Calculated properties

A (010)-oriented surface of LiSnBr$_3$ (P2$_1$/m) (6.5 Å film) was studied in PBEsol, where its electron affinity equals 3.77 eV. Within HISS+SOC, a two-dimensional (2D) nanosheet of Bi$_5$SbS$_3$Te$_6$ (Cm) (2 layers) (remark: doubtful: the gap is so narrow that the bands may be crossed or inverted) is found to have a computed band gap of 0.10 eV. A Hg-for-Ag substitution (Hg$_{Ag}$) in Fr$_3$Ag$_3$Sb$_2$ (R-3m) (1 in 12) was studied in PET-MAD-S 1.6 (machine-learned potential), where its substitution energy equals 0.16 eV. A neutral Mo-on-Co antisite defect (Mo$_{Co}$) (site 3 of 4) in TaNb$_2$MoCo$_{12}$ (I4mm) (32-atom cell) was studied in r2SCAN, where its density of states within about 0.4 eV of the Fermi level equals 0.822 states/eV per atom.